1. am-InGaZnO₄, In atom (bonded to 5 O; to 6 O without the defect; 2.51 Å from the defect) at an O vacancy holding one H (charge +1; as H on metal; the missing O was bonded to 1 In and 3 Ga; nearest metals Ga at 2.0 Å, Ga at 2.3 Å, Ga at 2.4 Å, In at 2.5 Å and Ga at 3.7 Å): LAK on r2SCAN geometries (remark: such values missed their lab check, which had only other elements; a learned potential made the glass) C_Q (e²qQ/h) of ¹¹⁵In 186 MHz
2. single Ru adatom on the Ru/Mo(110) surface alloy with 25% Ru in the top layer: PBEsol (remark: the same calculation in r2SCAN+rVV10 missed its lab check on metal adatoms; the added element's arrangement is assumed) adsorption energy relative to the free atom (negative = bound) -7.210 eV
3. O vacancy in the vicinity of the a-InGaZnO₄/a-SiO₂ interface (model no. 2), 1.8 Å into the amorphous SiO2 from interface 1, total charge 0, reaction: Si-Si + NH3 → Si-NH2 + H-Si: r2SCAN + harmonic transition-state theory (remark: one path at one site in one model; may include a change elsewhere in the stack; more than one step, with one saddle converged; only H's modes are counted, with one too many at the saddle; no tunnelling; not checked against measurements) forward kinetic isotope effect, kH/kD, at 125 °C 1.1, forward kinetic isotope effect, kH/kD, at 400 °C 1.0, reverse H/D kinetic isotope effect at 125 °C 0.5, reverse H/D kinetic isotope effect at 400 °C 0.7
4. isolated slab with 5 metal-atom layers built from bulk ferroelectric Pca21 HfO₂ in the (111) orientation, polar direction c, strained +3% along both in-plane directions, no surface passivation: r2SCAN+rVV10 (remark: not checked against measurements) mean nearest-neighbor cation–anion distance in cation layer 1 from the polarization's positive face 2.108 Å, mean nearest-neighbor cation–anion distance in cation layer 2 from the polarization's positive face 2.125 Å, mean nearest-neighbor cation–anion distance in cation layer 3 from the polarization's positive face 2.126 Å, mean nearest-neighbor cation–anion distance in cation layer 4 from the polarization's positive face 2.131 Å, mean nearest-neighbor cation–anion distance in cation layer 5 from the polarization's positive face 2.117 Å
5. amorphous In-Ga-Zn oxide (In:Ga:Zn = 3:1:1), O atom (bonded to 1 In, 2 Ga and 1 Zn; to 2 Ga and 1 Zn without the defect; 3.06 Å from the defect) at an O vacancy (charge 0; the missing O was bonded to 2 In and 1 Ga; nearest metals Ga at 1.6 Å, In at 1.9 Å, In at 2.6 Å, In at 3.5 Å and In at 3.7 Å): LAK on r2SCAN geometries (remark: such values missed their lab check; a learned potential made the glass; it may ionize in a larger cell; the sign means little, as η is near 1) ¹⁷O quadrupole coupling C_Q (eQV_zz/h) 2.78 MHz
6. solid Zr(C9H18N2O)2 (C9H18N2O has SMILES CC1(C)C[N-]CCOCC[N-]C1), 4 formula units per primitive cell of the P21/c molecular crystal: rev-vdW-DF2 dens. 1.473 g/cm3, lattice parameter along the unique axis 11.225 Å
7. rhodium cluster containing 6 atoms, supported on iridium(111), before reaction with the surface: PBEsol (remark: the same calculation in r2SCAN+rVV10 missed its lab check; a larger cell may hold a lower, longer shape) energy of the heaped or upright form less the flat-lying form 1.29 eV
8. polar orthorhombic (Pca21) ZrO2 with Mg on 3.12% of the cation sites and compensating vacancies on 1.56% of the O sites, (111) film at -3% biaxial strain, one quasi-random Zr31MgO63 cell, lowest unconstrained path found for polarization reversal in 32 formula units: r2SCAN+rVV10 volume per cation at the transition state 32.82 Å3, calculated band gap (at the transition state) 4.1 eV
9. amorphous InGaO_x (In/Ga = 2/1), Ga atom (bonded to 5 O; to 6 O without the defect; 2.13 Å from the defect) at an O vacancy (charge +2; the missing O was bonded to 1 In and 2 Ga; nearest metals Ga at 2.1 Å, In at 2.4 Å, Ga at 2.6 Å, In at 3.3 Å and In at 3.3 Å): r2SCAN (remark: such values missed their lab check; a learned potential made the glass) NQCC C_Q for Ga-71 -16.9 MHz, quadrupolar asymmetry parameter ηQ 0.21
10. Ge-substituted brookite TiO₂ (3 Ge replacing Ti per 8 formula units), single SQS, relaxed to zero stress: PBEsol (remark: the same calculation in r2SCAN+rVV10 missed its lab check; these methods wrongly put other TiO2 phases below rutile; the brookite cell's phonons weren't tested) ΔE vs. rutile 8.8 meV per formula unit
11. In-Ga-Zn oxide (amorphous, 2:1:2 metal atomic ratio), O atom (neighbours Zn at 1.87 Å (which has 4 O), Zn at 1.91 Å (4 O), In at 2.03 Å (5 O); 3.4 Å from the defect) at an O vacancy holding one H (charge -1; as H on metal; the missing O was bonded to 2 In and 2 Zn; nearest metals Zn at 2.0 Å, In at 2.1 Å, In at 2.3 Å, Zn at 2.4 Å and Ga at 2.7 Å): r2SCAN (remark: such values missed their lab check; a learned potential made the glass; it may ionize in a larger cell; metals trap two of the electrons, and in HSE06 such forms are almost never as stable as charge +1) ¹⁷O quadrupole coupling C_Q (eQV_zz/h) 3.95 MHz, quadrupolar asymmetry parameter ηQ 0.57
12. interstitial O in amorphous In-Zn-O with an In/Zn atomic ratio of 5/1, at a site where it rests at charge 0 as a peroxide ion, with O bonded to In at 2.19 Å, In at 2.26 Å, In at 2.37 Å, and O bonded to In at 2.18 Å, Zn at 2.20 Å, In at 2.23 Å: HSE06 (relaxed in HSE06) (remark: a learned potential made the glass; not checked against measurements, and a related check on crystals missed; one site in one model) (2−/0) defect level above the top of the valence band 1.40 eV
13. polar orthorhombic (Pca21) HfO₂ with Ba on 6.25% of the cation sites and compensating vacancies on 3.12% of the O sites, 0 GPa, Hf₃₀Ba₂O₆₂ quasirandom supercell, single configuration, single domain, 1-axis on the long axis, 3-axis on the polarization vector as defined from cubic fluorite: LDA (remark: not checked against measurements) elastic constant C11 380 GPa, elastic constant C22 339 GPa, elastic constant C33 347 GPa, elastic constant C23 114 GPa, elastic constant C13 119 GPa, elastic constant C12 144 GPa
14. Ru(0001) with one hcp-bound O atom per four top-layer Ru atoms (2×2 periodicity), surface Ru atom (bonded to O and 9 Ru, and to O of the adsorbate; 1.1 Å below the adsorbate-free surface's top heavy atom; one of 2 alike) beside reacted N2O (split into N2 (on Ru) and O (on Ru)), θ = 0.99 nm⁻²: r2SCAN on r2SCAN+rVV10 geometries (remark: other products may be lower) Bader charge on Ru in the ground state 0.45 e, atoms-in-molecules (AIM) charge on Ru with the core vacancy present and its charge counted 0.12 e
15. gas-phase reaction SiH2(py) → SiH2 + pyridine, py: pyridine: a collision-limit estimate on r2SCAN-D4//PBE0-D3(BJ) (remark: not checked against measurements) upper-limit estimate of log10(k∞ / s⁻¹) at T = 200 °C 0.6, upper-limit estimate of log10(k∞ / s⁻¹) at T = 300 °C 3.6, upper-limit estimate of log10(k∞ / s⁻¹) at T = 400 °C 5.6
16. reaction SiOBr₂(g) + e⁻ → SiOBr⁺(g) + Br(g) + 2e⁻: r2SCAN-D4//ωB97X-D3(BJ) (remark: not checked against measurements) 0 K thermochemical threshold energy 12.68 eV
17. neutral Cl atom interacting with a neutral Mo atom in vacuum, lowest electronic state found, relative to the separated-atom limit: scalar-relativistic Hartree-Fock (remark: not checked against measurements) interatomic potential at 2 Å -1.063 eV
18. pristine C54-TiSi₂(001), reaction C3H9Si* + H2O → C3H10Si + OH* at a full inhibitor layer of (dimethylamino)trimethylsilane (bound by SiMe3(NMe2) → SiC3H9* + C2H6N*; 1.3 per nm²), 1.57 nm² supercell, gas pressure 10 Pa: transition-state theory on rev-vdW-DF2//r2SCAN+rVV10 (remark: r2SCAN+rVV10 missed its lab check on layers' densities and losses; the slab has a lower form; with estimated vibrations) log10 of the net rate per site in s⁻¹ at 150 °C, ignoring competing reactions 2.9, log10 of the net rate per site in s⁻¹ at 250 °C, ignoring competing reactions 2.5, log10 of the net rate per site in s⁻¹ at 350 °C, ignoring competing reactions 2.3, log10 of the net rate per site in s⁻¹ at 450 °C, ignoring competing reactions 2.2
19. gas-phase dissociation SnCpCl3 → SnCpCl2 + Cl: B2GP-PLYP-D3(BJ)//ωB97X-D3(BJ) (remark: not checked against measurements) D_0 3.59 eV
20. reaction SiH2OC(CH3)(CHC(CH3)(O))* → acac* + SiH2* on Sc/Si-terminated ScSi(010) (axes c < a < b), acac: acetylacetonate: RPBE//rev-vdW-DF2 (remark: not checked against measurements; the program warned about an electronic state) ΔE_rxn (species adsorbed separately) -0.67 eV
21. carbon-doped ZrO₂ in the polar Pca2_1 phase, C on 3.12% of cation sites, fully relaxed, single Zr₃₁CO₆₄ SQS: PBEsol (remark: not checked against measurements) lattice parameter a 5.255 Å, b 5.057 Å, c-axis length 5.073 Å
22. wurtzite ZnO, Pd replacing Zn: DD-RSH-CAM (remark: less sure for a partly filled d or f shell; the host's gap may be too wide) (0/+) defect level above the top of the valence band 2.07 eV, (0/+) defect level below the bottom of the conduction band 1.87 eV, (−/0) defect level above the top of the valence band 3.64 eV, (−/0) defect level below the bottom of the conduction band 0.30 eV
23. gaseous niobium pentafluoride (NbF5), F atom (bonded to Nb; F-Nb 1.84 Å; one of 3 alike), molecule in vacuo: r2SCAN on r2SCAN+rVV10 geometries Bader charge on F in the ground state -0.60 e, atoms-in-molecules (AIM) charge on F with the core vacancy present and its charge counted 0.08 e
24. H-terminated Si(001)-(2×1), reaction SiH4(g) + H* → SiH3* + H2(g) (exchange with a surface group; the molecule's Si atom gives one of its own H atoms to the leaving group, and takes the surface's) at a surface Si atom, surface supercell of 2.36 nm²: rev-vdW-DF2//r2SCAN+rVV10 (remark: not checked against measurements) barrier height referenced to the adsorbed state 2.29 eV, ETS relative to separated reactants 2.09 eV, reverse activation energy from the adsorbed products 2.33 eV, energetic span of the reaction path, desorption included (largest rise from any state to a later one) 2.29 eV
25. rutile SnO2 in P42/mnm, vacancy of O next to a vacancy of O, in its lowest form at each charge: DD-r2SCAN (remark: not checked against measurements) P_min (q = +2, EF at VBM), lowest principal value of the elastic dipole tensor Pij (P > 0 for expansion) -7.5 eV, elastic dipole tensor, middle principal component, q = +2, EF at VBM, positive if the defect expands the lattice -1.7 eV, largest principal value of the elastic dipole tensor in charge state +2 with the Fermi level at the VBM (positive for lattice expansion) 11.1 eV
26. isolated slab with 8 metal-atom layers built from bulk ferroelectric Pca21 ZrO₂ in the (011) orientation, polar axis along c, 1×2 cell, OH⁻ added to the positive face and H⁺ to the negative face, 1 of each per 76 Å² cell: PBEsol on r2SCAN+rVV10 geometries (remark: not checked against measurements; includes the effect of the field from its faces' net charge) surface excess energy per unit area relative to the parent crystal and gaseous H₂O at 0 K, averaged over both sides 1.257 J/m^2, formation energy relative to monoclinic P21/c bulk and gas-phase H₂O at 0 K 423.3 meV per cation
27. amorphous InGaO_x (In/Ga = 1/2), O atom (bonded to 2 In and 1 Ga; 3.49 Å from the defect) at an O vacancy holding one H (charge +1; as H on metal; the missing O was bonded to 1 In and 2 Ga; nearest metals Ga at 1.9 Å, Ga at 2.0 Å, In at 2.3 Å, In at 3.3 Å and Ga at 3.5 Å): LAK on r2SCAN geometries (remark: such values missed their lab check; a learned potential made the glass) ¹⁷O quadrupole coupling C_Q (eQV_zz/h) 5.26 MHz
28. amorphous InZnO_x (In/Zn = 2/1), O atom (bonded to 1 In and 3 Zn; to 1 In and 2 Zn without the defect; 3.68 Å from the defect) at an O vacancy (charge +2; the missing O was bonded to 3 In and 1 Zn; nearest metals In at 2.1 Å, In at 2.2 Å, Zn at 2.3 Å, In at 2.7 Å and Zn at 3.2 Å): r2SCAN (remark: not checked against measurements; a learned potential made the glass; includes a lasting rearrangement of the glass; without the cell's charged background, about 0.2 eV higher per unit of positive charge; with the core hole its sign may differ) O 1s XPS binding energy shift (initial-state approximation) referenced to the mean of all O sites in the defect-free film -0.07 eV, initial-state ΔBE(O 1s) vs. the same atom without the defect 0.34 eV
29. Cu in No. 225, freestanding 0.62 nm (111) film, 3 atomic planes, ordered array of 9 H adatoms per nm² on the upper surface, at 300 K, current flow in the [101̄] direction: RPBE on rescaled r2SCAN geometries (remark: not checked against measurements) G_ball/W (ΔEF = -0.2 eV) 5.99 G₀/nm, G_ball/W (ΔEF = -0.1 eV) 5.56 G₀/nm, G_ball/W (ΔEF = +0.1 eV) 4.94 G₀/nm, G_ball/W (ΔEF = +0.2 eV) 5.69 G₀/nm
30. PbTa₃S₆ in No. 193, DFT-r2SCAN optimised crystal structure: r2SCAN + Boltzmann transport with a constant relaxation time (remark: this method missed its lab check on Hall coefficients for a constant mean free path; so anisotropic that a polycrystal's value can lie far from the mean) 295 K ordinary Hall coeff. (low field, B along a, − for electrons, + for holes) 6.32 ×10⁻¹⁰ m³/C, ordinary part of the weak-field Hall coefficient at 295 K for H//c (RH < 0 if electron-like) 15.0 ×10⁻¹⁰ m³/C, 295 K ordinary Hall coeff. (low field, avg. over directions, − for electrons, + for holes) 9.21 ×10⁻¹⁰ m³/C
31. polar orthorhombic (Pca21) HfO₂ with In on 18.8% of the cation sites and compensating vacancies on 4.69% of the O sites, fully relaxed, single Hf₂₆In₆O₆₁ SQS: r2SCAN (remark: not checked against measurements) lattice parameter a 5.217 Å, b 5.071 Å, c-axis length 5.104 Å
32. gas-phase dissociative electron attachment e⁻ + c-C6H12 → C6H11⁻ (SMILES [CH]1CCCCC1) + H, parent molecule: cyclohexane: ωB97M-V//ωB97X-D3(BJ) (remark: not checked against measurements) 0 K thermochemical threshold energy 4.21 eV